{"formula": "Re₇CN₂", "sg": "P3m1", "xc": "r²SCAN", "surface energy of the most stable facet and termination in the C-rich limit [J m-2]": 3.59}
{"formula": "Nb9O21(PO4)", "sg": "I-4", "xc": "HSE", "calculated E_g [eV]": 3.7}
{"formula": "monoclinic NiP2", "sg": "C2/c", "xc": "r²SCAN", "modulus of rigidity (G) [GPa]": 76, "E-modulus [GPa]": 188}
{"formula": "Sr2Pd2Al", "sg": "Fdd2", "xc": "r²SCAN", "volumetric mass density [g/cc]": 5.59, "formation energy with respect to competing phases [meV atom⁻¹]": -23, "atomization energy per atom [eV/atom]": 3.76, "density of states at the Fermi energy [per eV per atom]": 0.54}
{"formula": "ordered Mg₀.₂Hg₀.₈Se₀.₂S₀.₈", "sg": "I4̄", "xc": "r2SCAN+rVV10", "net magnetization [μ_B/atom]": 0.0}
{"formula": "CsKBa5Nb8O26", "sg": "Imm2", "xc": "r²SCAN", "formation energy per atom [eV/atom]": -3.0}
{"formula": "Ir₂ZnTe", "sg": "P4/nmm", "xc": "r²SCAN", "bulk modulus B [GPa]": 43}
{"formula": "CuAlPo₂", "sg": "I4̄2d", "xc": "HSE", "calculated E_g [eV]": 0.6}